Computed values

(100) Ga<sub>2</sub>Mg<sub>4</sub>Sr surface in Cmmm, film 6.8 angstroms in thickness | HISS | work function 3.53 eV
CrN in I4/mmm, Mn substituting for Cr, 1 in 16 | DFT-r2SCAN (remark: doubtful: the moment doesn't fit the electron count, so bands are partly filled on this k-mesh) | net spin moment of the cell 0.815 μB | largest spin moment on one atom 3.207 μB
Zn<sub>4</sub>TaZr<sub>5</sub> in P4/mmm, neutral antisite tantalum on the zinc sublattice (Ta<sub>Zn</sub>) (next to 6 Zn and 8 Zr), supercell size: 40 atoms | r2SCAN+D3(BJ)-ATM | density of states within about 0.4 eV of the Fermi level 0.806 states/eV per atom
ScNbCo4 in F-43m | DFT-r2SCAN | density of states within about 0.4 eV of the Fermi level 1.213 states/eV per atom
CaMg6Zn6 in P6/mmm, (10-11) surface, 12.6 Å film | PET-OMAD-S (machine-learned potential) | surface energy 0.85 J/m²
(110) Ag<sub>2</sub>BaSiSe<sub>2</sub>Te<sub>2</sub> surface in Fmm2, film 7.3 angstroms in thickness | HISS | calculated smallest direct gap 2.763 eV
ordered Hf<sub>0.5</sub>Ti<sub>0.5</sub>Br<sub>3</sub> in P-31m | MS-PBEl (remark: doubtful) | largest spin moment on one atom 0.929 μB
La2Mn2O3Se2 in I4/mmm, (100) surface, 4.0 Å film | DFT-PBEsol (remark: not the ground state) | net magnetic moment 1.11 μB per atom
BiIr2AsS2 in P2_1 | DFT-PBEsol | hole mass (harmonic mean over directions) 0.430 m_e | shear modulus (Hill average) 92.13 GPa | Young's modulus (Hill average) 232.3 GPa | highest zone-centre vibration of the computed cell 384.3 cm⁻¹ | energy of mixing from IrBiS and IrAsS in the P213 structure 64.06 meV/atom | Poisson's ratio (Hill average) 0.261
ZnZr<sub>3</sub>O in Cmcm | DFT-r2SCAN | bulk modulus 143 GPa
Zn<sub>2</sub>Ag<sub>3</sub>F<sub>8</sub> in C2/m | PET-MAD-S 1.6 (machine-learned potential) | shear modulus (Hill average) 11.08 GPa | Young's modulus (Hill average) 29.90 GPa | Poisson's ratio (Hill average) 0.349 | longitudinal speed of sound in a polycrystal 2.982 km/s | transverse speed of sound in a polycrystal 1.436 km/s | elastic Debye temperature 197.5 K
GaCd<sub>3</sub> in Cmcm | DFT-PBEsol | density 8.174 g/cm³ | mean distance to the nearest neighbour 2.911 Å | lattice constant a 2.915 Å | lattice constant b 13.01 Å | lattice constant c 8.722 Å | mean distance from Cd to its 12 nearest neighbours 3.122 Å